Calculated properties

| Compound | Symmetry | Case | Functional | Remark | Shortest distance from Ni to the nearest Ni [Å] | Shortest distance from Ni to the nearest Al [Å] | Shortest distance from Al to the nearest Al [Å] |
|---|---|---|---|---|---|---|---|
| Al3Ni | Pnma | randomly located aluminum vacancy defects (V_Al), 6.2 per 100 lattice sites, or 8% of the Al sites | DFT-PBEsol | the lattice partly rebuilt itself on relaxing; a cell changed shape, which a film might not allow; not fully relaxed | 3.81 | 2.29 | 2.54 |